Computed values

At the PBEsol on rescaled r²SCAN geometries level, an unsupported 0.44-nm-thick nanosheet with (0001) faces, made of hexagonal NbSi2 (P6222) (2-monolayer film, J ∥ [10-10], 300 K) (remark: not checked against measurements) shows a ratio of electrical conductivity to that of the bulk for a common constant relaxation time of 2.67. According to PBEsol on rescaled r²SCAN geometries, an unsupported 0.62-nm-thick nanosheet with (111) faces, made of cubic NiSi2 (Fm-3m) (conduction along [10-1] at 300 K, slab of 6 atomic layers cleaved to leave Si 0.78 Å above the underlying Ni plane on each face, ordered array of 8 H adatoms per nm² on the upper face) (remark: not checked against measurements) has a ratio of electrical conductivity to that of the bulk for a common constant relaxation time of 0.639. According to r2SCAN meta-GGA, an unsupported nanowire of diameter 0.57 nm with its axis along [010], made of orthorhombic Ni2Si (Pnma) (9 atoms/cell, cell formula Ni6Si3, 300 K, I ∥ wire axis) (remark: not checked against measurements; magnetic here, unlike the bulk, perhaps spuriously; functionals differ widely on its moments; another spin state competes) has a ratio of electrical conductivity to that of the bulk for a common constant relaxation time of 0.927 and a G↑/(G↑ + G↓) in the ballistic limit (↑ = majority spin) of 58 %.